First-principles data

Crystal  Space group  Case  Theory  Remark  Result
InGaAlP3  Cm, no. 8  -  r2SCAN+D3(BJ)  doubtful: it includes the strain energy of another functional's geometry  energy of formation -0.5 eV/atom
spinel FeSc2S4  -  -  DFT-PBE  -  net moment 0.6 μB/atom
(100)-oriented Ni2GaSb surface  Pmn21, no. 31  5.4 Å thick layer  SevenNet-0 (machine-learned potential)  -  surface energy 1.0 J/m2
Sn2SiGe3N8  Pm, no. 6  -  PET-OMAD-S (machine-learned potential)  -  shear modulus (Hill average) 63.11 GPa; Young's modulus (Hill average) 167.1 GPa; highest zone-centre vibration of the computed cell 922.4 cm⁻¹; energy of mixing from Si3Ge3N8 and Sn3Ge3N8 in the Pm structure 12.47 meV/atom